First-principles data

Within r2SCAN+rVV10, GaIn₃Na₂Br₆ [C2/m] is found to have an average QTAIM charge of Na of 0.87 e, an average QTAIM charge of In of 0.71 e, an average QTAIM charge of Ga of 0.66 e and an average QTAIM charge of Br of -0.76 e. Fe2PtCu [Cmmm] was studied in r²SCAN, where its average QTAIM charge of Fe equals 0.53 e, its average QTAIM charge of Pt equals -0.97 e and its average QTAIM charge of Cu equals -0.09 e. AlCu₅La₆ [Cmmm] was studied in r²SCAN, where its average QTAIM charge of La equals 1.16 e, its average QTAIM charge of Cu equals -1.19 e and its average QTAIM charge of Al equals -1.01 e. Within r2SCAN+rVV10, Sn₅SbSe₇ [Cmcm] is found to have an average QTAIM charge of Sn of 0.97 e, an average QTAIM charge of Sb of 0.93 e and an average QTAIM charge of Se of -0.82 e. Be₂BO₄H [Pbca] was studied in r²SCAN, where its average QTAIM charge of Be equals 1.76 e, its average QTAIM charge of H equals 0.60 e, its average QTAIM charge of B equals 2.43 e and its average QTAIM charge of O equals -1.64 e. Within r²SCAN, Ag₃Mg₂Ge [P6₃/mmc] is found to have an average QTAIM charge of Mg of 1.54 e, an average QTAIM charge of Ag of -0.80 e and an average QTAIM charge of Ge of -0.68 e. PbAg₂BaF₈ [I4̄] was studied in r²SCAN, where its average QTAIM charge of Ag equals 0.82 e, its average QTAIM charge of Ba equals 1.74 e, its average QTAIM charge of Pb equals 2.47 e and its average QTAIM charge of F equals -0.73 e. CaLa3N4 [Pm-3m] was studied in r²SCAN, where its average QTAIM charge of Ca equals 1.47 e, its average QTAIM charge of La equals 1.81 e and its average QTAIM charge of N equals -1.73 e.